DFT results

| formula | symmetry | system | functional | remark | result |
|---|---|---|---|---|---|
| IGZO | #10 | nearest-neighbor V_Zn–H_i pair, Ga and Zn ordered in rows, charge 0, spin 1/2, about C1 symmetry, nucleus: H with 1 O at 0.98 Å, part of the defect, 2.29 Å from the atom with the most spin | r2SCAN on HSE06 geometries | this charge is never the stable one | ¹H isotropic hyperfine coupling constant 0.25 MHz; axial component b of the ¹H hyperfine tensor (with A∥ = a + 2b) 4.50 MHz; ∫(ρ↑ − ρ↓) dV over the atom's Voronoi cell -0.002 electrons |
| alpha-quartz SiO2 | P3221 | Ga on Si's site next to N on O's site, charge -1, spin 1/2, about C1 symmetry, nucleus: O with 2 Si at 1.61 to 1.63 Å, 2.68 Å from the atom with the most spin | HSE06 | - | p-projected spin magnetization within the atom's PAW sphere 0.028 electrons |